Compound	Case	Functional	Remark	¹¹⁵In NMR quadrupolar coupling parameter C_Q [MHz]
amorphous InGaZnO4 of low density (4.75 g/cm³)	In atom (bonded to 5 O; to 6 O without the defect; 2.94 Å from the defect) at interstitial H (charge -1; as a hydroxyl; nearest metals Zn at 2.4 Å, In at 2.7 Å, In at 2.8 Å, Zn at 2.9 Å and In at 2.9 Å)	LAK on r²SCAN geometries	such values missed their lab check, which had only other elements; a learned potential made the glass; metals trap two of the electrons, and in HSE06 such forms are almost never as stable as charge +1; includes a lasting rearrangement of the glass; the sign means little, as η is near 1	-84